Computed values

crystal  space group  method  remark  B/G  longitudinal wave velocity [km s⁻¹]  v_t [km s⁻¹]  average speed of sound [km s⁻¹]  T_Debye [K]  κ_min [W/(m K)]
SrMgSb₂  Pnma, orthorhombic  r2SCAN+rVV10  metallic, and in good metals electrons carry most of the heat  1.36  3.90  2.37  2.62  252  0.50